## rhombohedral Cr4Na3O8 (R3m)
r2SCAN results
cell volume per atom: 10.8 Å³/atom

## P2-CoNaO2 (P6_3/mmc)
r²SCAN+U results
bulk modulus B_0: 158 GPa

## monoclinic NiSrO3 (C2/m)
r²SCAN+U results
formation energy from the elements: -1.86 eV atom⁻¹

## tetragonal V2TiGe2 (P4/mbm)
r2SCAN results
bulk modulus B_0: 168 GPa

## hexagonal ZrPCl (P6_3mc)
PBE results
net magnetic moment μ: 0.00 μB/atom

## tetragonal Na4O3H2 (I4/mmm)
r²SCAN+rVV10 results
calculated density: 2.09 g/cm^3
energy relative to competing phases: 54 meV per atom
E_coh: 3.36 eV atom⁻¹

## EuOs2Si2 (I4/mmm)
r2SCAN results
formation energy from the elements: -0.63 eV atom⁻¹

## orthorhombic Fe2LiF6 (Cmmm), element: Li
r²SCAN+U results
energy above hull after full Li removal: 181 meV per atom

## orthorhombic CoNbTa (Fmmm)
r2SCAN results
bulk modulus B_0: 223 GPa

## trigonal SrLi2SiO4 (P3_121)
the RPA on formation and cohesion (on PBEsol's orbitals) results
formation energy from exact exchange plus RPA correlation (EXX+RPA): -2.91 eV atom⁻¹
RPA cohesive energy: 5.20 eV atom⁻¹

## bixbyite-type V2O3
r2SCAN results
calculated density: 4.86 g/cm^3
energy relative to competing phases: 24 meV per atom
E_coh: 6.19 eV atom⁻¹
N(E_F): 0.56 per eV per atom
expt.: V2O3 (R-3c): density 4.87 g/cm³ (293 K), cohesive energy 6.2 eV per atom (heat of atomization of crystalline solid)

## orthorhombic Zn2Cu5Tb2 (Cmc2_1), spin-restricted
PBE results
cell volume per atom: 16.2 Å³/atom

## tetragonal CsH4IF4 (I-42m)
PBE results
calculated density: 2.03 g/cm^3
energy relative to competing phases: 24 meV per atom
E_coh: 3.14 eV atom⁻¹

## tetragonal MnLi2Ge (P4/nmm)
PBE results
cell volume per atom: 14.1 Å³/atom

## rhombohedral BiAc3Te6 (R-3c)
r²SCAN+D4 results
cell volume per atom: 36.3 Å³/atom

## orthorhombic Rh3NiNa2B4 (C222)
r2SCAN results
cell volume per atom: 13.4 Å³/atom